First-principles data

We ran r²SCAN+rVV10 on a surface Ta atom (bonded to 10 Ta, and to Si of the adsorbate; level with the adsorbate-free surface's top heavy atom) beside reacted SiHMe3 (split into C3H9Si (on Ta) and H (on Ta)) on bare Ta(110) (coverage 0.81 per nm²) (remark: other products may be lower) and found that its shortest Ta–Ta bond length is 2.78 Å, its largest bonded Ta–Ta distance is 3.30 Å and its tantalum–silicon bond distance to the adsorbate is 2.75 Å.
When Cu on B's site in BN (space group F-43m) (net spin 3 μB at charge +1 and 2 μB at charge 0) is calculated with DD-r²SCAN, the ε(+/0) − Ev is 1.03 eV and the donor ionization energy (+/0) is 5.65 eV.
When a substitutional Sr impurity at the Bi site in rhombohedral Bi2Se3 (μi = μi(pure element) for every species) is calculated with rev-vdW-DF2 with HSE06 band edges (remark: not checked against measurements), the formation energy with the Fermi level at midgap is -2.77 eV and the lowest-formation-energy charge state at midgap is -1 e.
We ran r²SCAN on an O atom (bonded to 1 In, 1 Ga and 1 Zn at 1.85 to 2.08 Å) in amorphous In-Ga-Zn-O (In:Ga:Zn = 3:2:1) (quenched, defect-free, sample ID 7) (remark: such values missed their lab check; a learned potential made the glass) and found that its ¹⁷O C_Q is 5.83 MHz and its quadrupolar asymmetry is 0.16.
When an O atom (bonded to 1 Ga and 2 Zn; 3.02 Å from the defect) at an O vacancy holding two H (charge +2; as one H on metal and a hydroxyl; the missing O was bonded to 1 Ga and 3 Zn; nearest metals Ga at 1.8 Å, Zn at 1.9 Å, Zn at 2.5 Å, Ga at 3.2 Å and Zn at 3.2 Å) in amorphous Ga-Zn oxide (Ga:Zn = 1:5) is calculated with r²SCAN (remark: such values missed their lab check; a learned potential made the glass), the ¹⁷O C_Q is 5.50 MHz and the quadrupolar asymmetry is 0.20.
When the reaction WOF4* → WOF3* + F* on Si-terminated tetragonal WSi2(112) precovered with 6.4 Cl per nm² (1.24 nm² cell) is calculated with r²SCAN+rVV10//rev-vdW-DF2 (remark: the same calculation in rev-vdW-DF2 missed its lab check on clean surfaces' barriers; the surface itself rearranges; the layer has a lower arrangement that the search missed; may include a further rebuilding of the surface), the ETS − EIS, with the adsorbed reactant as initial state is 0.78 eV.
We ran r²SCAN on an In atom (bonded to 5 O; to 6 O without the defect; 2.83 Å from the defect) at interstitial H (charge +1; as a hydroxyl; nearest metals In at 2.5 Å, In at 2.6 Å, In at 2.7 Å, In at 2.8 Å and In at 3.0 Å) in In2O3 with an amorphous structure (remark: not checked against measurements; a learned potential made the glass; without the cell's charged background, about 0.2 eV higher per unit of positive charge; with the core hole its sign may differ) and found that its In 1s binding energy shift without final-state effects, relative to the In average in the defect-free film is 0.19 eV and its initial-state ΔBE(In 1s) vs. the same atom without the defect is 0.06 eV.
We ran r²SCAN with HSE06 band edges + a polaron self-interaction correction on a substitutional Mg impurity at the Al site in rhombohedral perovskite AlLaO3 (remark: such peaks were too low in GaN; this method missed its lab check on levels) and found that its vertical emission energy for radiative electron capture by the 0 state is 3.81 eV.